DFT results

According to r2SCAN+U, La3NdFe4O12 [Pm, monoclinic] has a density of 6.67 g/cc and a decomposition energy (negative if stable) of 1 meV atom⁻¹.
According to r²SCAN, the yttrium nickel germanide YNiGe$_{3}$ [Cmmm, No. 65] has a density of 6.80 g/cc, a decomposition energy (negative if stable) of -11 meV atom⁻¹, a cohesive energy of 4.69 eV atom⁻¹ and a N(E$_{F}$) of 0.25 per eV per atom.